First-principles data

monoclinic CaTeO₃ in No. 4 by the Bethe-Salpeter equation for an X-ray absorption spectrum (on r2SCAN's bands) (remark: at one of O's 9 sites) -> σ_abs at the first O K-edge XAS peak (BSE) 2.38 Mb
tetragonal Zr₃Ag₄Zn₂ in No. 139 by r2SCAN -> incompressibility 103 GPa
monoclinic Dy₆IrSe₅ in No. 12, (010) surface by r2SCAN -> WF 2.9 eV
rhombohedral CaC₂O₂N₂ in No. 161 by an optimally tuned hybrid (PBE-based) -> computed band gap indirectness (E_dir − E_g) from the optimally tuned hybrid 0.03 eV, tuned amount of Fock exchange in the short range 31.2 %, Wannier spread Ω of the orbital used for tuning 3.71 Å²
orthorhombic BaAu₂SiSe₄ in No. 23 by r2SCAN+rVV10 -> volumetric mass density 6.74 g/cc, signed distance to the hull of all other phases (positive above) 26 meV atom⁻¹, crystal binding energy relative to isolated atoms 4.03 eV per atom
CaB2C6 in Fmm2 by r2SCAN -> EPC constant λ at a p-type doping level of 0.05 holes/atom (r2SCAN) 0.382, Allen–Dynes log-average phonon frequency (0.05 holes/atom, r2SCAN) 45.2 meV, r2SCAN-based critical temperature for superconductivity in anisotropic theory under p-type doping of 0.05 holes per atom 1.9 K, r2SCAN superconducting transition temperature at a doping of 0.05 holes per atom 1.3 K
orthorhombic LaTh₃Sb₄ in No. 65 by r2SCAN -> unscreened plasma frequency ω_p from the r²SCAN functional 4.17 eV, electrical resistivity of a square nanowire 8 nm wide at 300 K (r2SCAN) 35.8 μΩ cm, electrical resistivity due to phonon scattering at 77 K, calculated with Ziman's formula and the r2SCAN functional 4.68 μΩ cm, r2SCAN Drude scattering time τ at 300 K 12.4 fs, temperature coefficient of the phonon-limited resistivity at 300 K in r2SCAN 0.345 % per K, ratio of the largest to the smallest principal resistivity 1.05
Cu4AuAl in C2/m by r2SCAN -> unscreened plasma frequency ω_p from the r²SCAN functional 8.17 eV, electrical resistivity of a square nanowire 8 nm wide at 300 K (r2SCAN) 13.6 μΩ cm, electrical resistivity due to phonon scattering at 77 K, calculated with Ziman's formula and the r2SCAN functional 0.85 μΩ cm, r2SCAN Drude scattering time τ at 300 K 15.3 fs, temperature coefficient of the phonon-limited resistivity at 300 K in r2SCAN 0.357 % per K, r2SCAN electrical resistivity anisotropy ratio (max/min) 1.08
orthorhombic SrV₂O₅ in No. 59 by the spin-polarised Bethe-Salpeter equation (on G0W0's levels from HSE06) -> BSE energy of the first d-d exciton 1.03 eV
SrCu2As2 in I4/mmm by r2SCAN -> formation enthalpy -0.6 eV per atom
tetragonal MgIn₂GeN₄ in No. 121 by HSE06 -> computed band gap E_g 2.0 eV
Sr2FeUO6 in P21/c, temperature: 300 by HSE06 (remark: without scattering by spins, k-mesh untested) -> largest eigenvalue of the κ_l tensor at 300 K (HSE06 + BTE) 3.34 W m-1 K-1, directionally averaged lattice thermal conductivity κ_L of the isotopically pure crystal at 300 K from the HSE06 phonon BTE 3.15 W m-1 K-1, lattice thermal conductivity along the a axis at 300 K from the Boltzmann transport equation with HSE06 3.12 W m-1 K-1, κ_lat along the b axis at 300 K from the phonon Boltzmann equation in HSE06 3.00 W m-1 K-1, component of the lattice thermal conductivity tensor along c at 300 K (DFT-HSE06, BTE) 3.19 W m-1 K-1
rhombohedral CsPb₁₂ in No. 148 by r2SCAN -> atomic volume 33 Å³/atom
tetragonal Mg₂MoO₄ in No. 91 by r2SCAN+U -> volumetric mass density 4.39 g/cc, signed distance to the hull of all other phases (positive above) 30 meV atom⁻¹
tetragonal CrOF₃ in No. 76 by r2SCAN+U -> maximum zone-center phonon frequency without the nonanalytic correction 1088 cm⁻¹, strongest IR peak intensity normalized to the sum of all IR intensities 27 %, maximum IR mode intensity 484 km/mol per formula unit, ΣI_IR/V (all modes) 30.05 km/mol per Å³, frequency of the most intense IR-active mode 617 cm⁻¹
monoclinic Hf₆C₅N in No. 12 by r2SCAN -> formation enthalpy -1.3 eV per atom